Calculated properties

Formula & Space group & Case & Functional & Calculated direct band gap [eV] \\
\hline
Ga2Al2P3Sb & C2 & at 3 GPa & HSE & 1.736 \\